Computed values

| compound | symmetry | case | method | energy of formation [eV] |
|---|---|---|---|---|
| HfFe5 | F-43m | neutral vacant Hf site, Fe-rich limit, 24-atom supercell | r²SCAN | 4.60 |